Calculated properties

At the M06-SX level, GaSe (Fm-3m) shows a density of states N(E) averaged over approximately E$_{F}$ ± 0.2 eV of 0.359 states/eV per atom and an average band velocity magnitude at E$_{F}$ of 11.12 10⁵ m/s.